Relaxed structures from a DFT study of the gas-phase oxidative addition IrH(PF3)3 + N2H4 → IrH(NH2)2(PF3)3

They can include metastable forms and fragments. Learned potentials proposed many of the starting structures.

A free molecule (9 F, 5 H, 1 Ir, 2 N and 3 P atoms, triplet), relaxed in ωB97X-D3(BJ):
20
pbc="F F F"
Ir 0.066 -0.299 -0.081
F -2.522 0.157 -2.038
P -1.989 -0.708 -0.85
F -2.366 -2.11 -1.427
F -3.197 -0.554 0.131
F 2.523 -2.143 -1.27
P 1.243 -2.228 -0.38
F 1.88 -2.873 0.89
F 0.623 -3.525 -1.003
F -0.12 4.493 1.514
P 0.019 2.987 1.034
F 0.704 2.442 2.347
F 1.33 3.194 0.179
H 1.474 0.246 0.534
N 0.596 0.641 -1.73
H 1.495 1.088 -1.828
H -0.01 0.861 -2.508
N -0.481 -0.556 1.796
H -1.423 -0.71 2.123
H 0.155 -0.404 2.565

The reactants' complex (9 F, 5 H, 1 Ir, 2 N and 3 P atoms, singlet), relaxed in ωB97X-D3(BJ):
20
pbc="F F F"
Ir 0.457 -0.095 -0.003
F -0.63 -1.293 2.887
P 0.425 -0.378 2.142
F 0.276 0.868 3.08
F 1.69 -1.008 2.811
F 3.626 -0.016 -0.419
P 2.271 0.425 -1.065
F 2.634 1.927 -1.322
F 2.601 -0.106 -2.512
F -1.569 2.098 -1.264
P -0.568 1.863 -0.081
F -1.505 2.311 1.084
F 0.248 3.182 -0.213
H 1.179 -1.56 0.017
N -1.209 -1.116 -1.138
H -0.869 -2.035 -1.405
H -1.386 -0.591 -1.987
N -2.44 -1.178 -0.41
H -3.022 -1.934 -0.76
H -2.208 -1.364 0.559
